{"compound": "InSc4N5", "space_group": "Immm", "method": "rev-vdW-DF2", "computed direct band gap [eV]": 0.801}
{"compound": "SnCuAg2", "space_group": "Pmm2", "system": "point defect Au_Ag (site 1 of 3), 6.25% Au", "method": "DFT-PBE", "cell length a [angstrom]": 4.697, "unit cell dimension b [angstrom]": 6.020, "lattice constant c [angstrom]": 5.071, "mean distance between the dopant and its 12 nearest neighbours [angstrom]": 2.938, "relative change in volume per atom [%]": 0.044}
{"compound": "AlIn3O6", "space_group": "Cm", "method": "SevenNet-0 (machine-learned potential)", "remark": "doubtful: it relaxed to a cell whose proportions differ from the given one's by over 8%", "mean atomic volume [Å³/atom]": 12.9}
{"compound": "Cd2SeTe", "space_group": "P-4m2", "system": "point defect Cd_Te (q = 0), 32-atom cell", "method": "DFT (LDA)", "computed maximum gap around the Fermi energy [eV]": 0.369, "computed E_LUMO − E_HOMO [eV]": 0.369}
{"compound": "In", "space_group": "Im-3m", "system": "(001) surface, 9.5 Å film", "method": "DFT-r2SCAN", "remark": "doubtful", "density of states within about 0.2 eV of the Fermi energy [states/eV per atom]": 0.398}
{"compound": "ZnTa2S4", "space_group": "P-3m1", "system": "point defect Ni_Zn, 1 in 4", "method": "PBE+D3(BJ)", "remark": "doubtful", "density of states within about 0.4 eV of the Fermi energy [states/eV per atom]": 0.226, "spin polarization P close to the Fermi level [%]": -23.62}
{"compound": "Sn2Zr2S4TeSe3", "system": "isolated sheet", "method": "MACE-MPA-0 (machine-learned potential)", "alloy formation energy referenced to the corresponding ZrSnS2Se2 and ZrSnS2Te2 sheets [meV/atom]": 3.004}
{"compound": "GaAl2NP2(11-20) surface", "space_group": "P3m1", "system": "7.3 Å film", "method": "DFT-PBE", "computed direct band gap [eV]": 1.456}
{"compound": "Al2Ga2AsP3", "space_group": "Fmm2", "method": "PET-MAD-S 1.6 (machine-learned potential)", "ΔE_mix vs. P-4m2 GaAlP2 and P-4m2 GaAlAs2 [meV/atom]": 4.429}
{"compound": "Ge5S2Te3(010) surface", "space_group": "Cm", "system": "8.0 Å film", "method": "DFT-PBE", "E_vac − E_VBM [eV]": 4.72}
{"compound": "Al3GaO6(11-20) surface", "space_group": "R-3", "system": "7.3 Å film", "method": "PET-MAD-S 1.6 (machine-learned potential)", "specific surface energy [J/m²]": 1.77}
{"compound": "NbTa2C3(100) surface", "space_group": "C2/m", "system": "20.0 Å film", "method": "DFT-PBEsol", "specific surface energy [J/m²]": 1.76}
{"compound": "Mo2Ta2HfC5", "space_group": "C2/m", "system": "point defect C_i (q = 0), 30-atom cell", "method": "r2SCAN+SOC", "density of states within about 0.4 eV of the Fermi energy [states/eV per atom]": 0.340}
{"compound": "Nb2PbBaO6", "space_group": "Fm-3m", "system": "point defect H_i (q = 0), 30-atom cell", "method": "DFT-PBE", "density of states within about 0.4 eV of the Fermi energy [states/eV per atom]": 0.257}
{"compound": "Sn2GeSiO8", "space_group": "C2/m", "system": "In substituting for Sn, 1 in 6", "method": "MACE-MPA-0 (machine-learned potential)", "energy of substitution [eV]": 1.08}
{"compound": "Ti8C5", "space_group": "R-3m", "system": "neutral B interstitial, 26-atom cell, Ti-rich", "method": "DFT-PBE", "defect formation enthalpy ΔH_f [eV]": -0.39}
{"compound": "rutile titania(100) surface", "space_group": "P4_2/mnm", "system": "7.0 Å film", "method": "DFT-PBE", "electron affinity χ [eV]": 5.68, "measured": "TiO2 (rutile, P42/mnm): electron affinity = 4 eV (single crystal, derived from Au barrier height, assuming effective mass 9 m0, Au Schottky barrier)"}
{"compound": "SnO", "space_group": "Pmn21", "system": "sheet, 1 layer", "method": "MACE-MPA-0 (machine-learned potential)", "remark": "doubtful: it includes the strain energy of another functional's geometry", "formation enthalpy [eV per atom]": -1.30}
{"compound": "PtSnSe2S2", "system": "isolated sheet", "method": "DFT-PBEsol", "computed E_g [eV]": 0.70}
{"compound": "beta-tin Si", "space_group": "I41/amd", "system": "(001) surface, 4.0 Å film", "method": "DFT (LDA)", "density of states within about 0.4 eV of the Fermi energy [states/eV per atom]": 0.455}
{"compound": "zinc-blende gallium(III) arsenide", "method": "rev-vdW-DF2", "remark": "doubtful: it includes the strain energy of another functional's geometry", "formation enthalpy [eV per atom]": -0.32, "measured": "formation enthalpy = -74.1 kJ/mol, or -0.384 eV/atom (zincblende, 298.15 K)"}
{"compound": "ZnMgGe2O6", "space_group": "R3", "system": "point defect F_O (3-fold site), 1 in 24", "method": "PW91", "remark": "doubtful: it includes the strain energy of another functional's geometry", "energy of substitution [eV]": 0.59}
{"compound": "lutetium orthoniobate(001) surface", "space_group": "P2/c", "system": "10.4 Å film", "method": "r2SCAN+rVV10", "remark": "doubtful: it includes the strain energy of another functional's geometry", "specific surface energy [J/m²]": 1.28}
{"compound": "zinc-blende aluminium antimonide", "system": "point defect Zn_Al, 1 in 16", "method": "DFT-PBE", "remark": "doubtful: it includes the strain energy of another functional's geometry", "energy of substitution [eV]": 0.84}